DFT results

A substitutional sulfur impurity at the nitrogen site complexed with the nitrogen vacancy (S$_\text{N}$–V$_\text{N}$) in wurtzite aluminium nitride in No. 186 (charge -1, spin 1/2, about C1 symmetry, nucleus: Al with 2 N at 1.97 to 2.00 Å, 1 S at 2.33 Å and 1 Al at 2.45 Å, 2.81 Å from the atom with the most spin) was studied in DD-PBE0 on HSE06 geometries, where its quadrupole coupling eQVzz/h of ²⁷Al equals -9.14 MHz and its net spin on the atom (in its Voronoi cell) equals 0.188 electrons.